r2SCAN+D3(BJ) predicts that Rb2SrCaAsP (space group Pm) has a directionally averaged hole effective mass (harmonic mean) of 1.121 m_0.
PBEsol gives MgPb4SSe4 (space group I4/m, no. 87) (+0.5% biaxial strain in the (001) plane) a directionally averaged hole effective mass (harmonic mean) of 0.178 m_0, a strain energy of 0.510 meV/atom and a mean in-plane stress (negative in compression) of 0.718 GPa.
PBEsol+SOC gives NiO (space group R-3m) (+1.5% uniaxial strain along [1-100]) (remark: doubtful) a directionally averaged hole effective mass (harmonic mean) of 0.867 m_0. Experimentally, unstrained NiO (rocksalt, Fm-3m) has a hole mass of 6 m_e.
TASK gives Mg2Cd3S4Se (space group I-4m2) a directionally averaged hole effective mass (harmonic mean) of 0.621 m_0.
r²SCAN predicts that Sn2Mg2SSe3 (space group P3m1) (on the lattice of Pb2Mg2SSe3) has a directionally averaged hole effective mass (harmonic mean) of 0.601 m_0.
rev-vdW-DF2 gives HfCl4 (space group P2/c, no. 13) (+2% biaxial strain in the (001) plane) (remark: doubtful) a directionally averaged hole effective mass (harmonic mean) of 1.737 m_0.
rVV10 gives C10H8N6 (space group P2_1/c, no. 14) (+1.12% shear strain between [100] and [010]) (remark: doubtful) a directionally averaged hole effective mass (harmonic mean) of 3.086 m_0.
LDA+U predicts that In3GaTa4O16 (space group C2, no. 5) (remark: doubtful) has a directionally averaged hole effective mass (harmonic mean) of 2.093 m_0.
r²SCAN gives Cd3Be2Se5 (space group Imm2, no. 44) a directionally averaged hole effective mass (harmonic mean) of 0.352 m_0.
BLYP+D3 gives CClN (space group I4mm, no. 107) (at 4.5 GPa) a directionally averaged hole effective mass (harmonic mean) of 1.169 m_0.
PBEsol predicts that Cs3SO4Br (space group P-43m, no. 215) (remark: doubtful) has a directionally averaged hole effective mass (harmonic mean) of 6.294 m_0.
LAK predicts that SnPtSSe3 (space group Pm, no. 6) has a directionally averaged hole effective mass (harmonic mean) of 0.508 m_0.